formula, space group, system, functional, volume [Å³ per atom]
K2TiTeO6, "Fm-3m, cubic", -, PBEsol, 12.0
KGaGeS4, "I-4, tetragonal", -, vdW-DF2, 27.8
SrRu2SiGe, "I4mm, tetragonal", -, PET-OMat-S (machine-learned potential), 19.1
ZnCd3S3Se, P3m1, at 1 GPa, r²SCAN, 24.3
D019 TiAl3, -, -, r²SCAN, 15.6
SnGe2C, "R3m, rhombohedral", at a pressure of 6 GPa, PET-OMat-S (machine-learned potential), 18.7
InAl5PAs5, "Pmm2, orthorhombic", at a pressure of 8 GPa, N12, 20.7
Al4PAs2Sb, R3m, -, LDA, 23.2
Rh2PtAl, "P4/mmm, tetragonal", -, PET-OMat-S (machine-learned potential), 14.3
TaV2W2Mo, "Amm2, orthorhombic", -, PBEsol, 15.0
TaNb2Cr2Mo, "Cmmm, orthorhombic", "biaxial ε∥ = -1.2%, (010) plane", PBEsol, 14.9
CsRbIn2O4, I-4, -, r2SCAN+D4, 20.0
FeCoNi4, "Pmm2, orthorhombic", -, BEEF-vdW, 11.2
Mo8Pd, "I4/mmm, tetragonal", -, r²SCAN, 15.7
InAlSe3, "C2/m, monoclinic", at a pressure of 6 GPa, rVV10, 23.9
Cd4SSe2Te, "P-4m2, tetragonal", -, PBEsol+U+SOC, 28.6